First-principles data

HSE06 gives Ir3Ru in Pmmm, orthorhombic a density of states within about 0.2 eV of the Fermi level of 0.650 states/eV per atom. r2SCAN+SOC predicts that Y2SiS in P4/mmm, tetragonal has a density of states within about 0.2 eV of the Fermi level of 0.166 states/eV per atom and a mean Fermi velocity of 5.981 10⁵ m/s.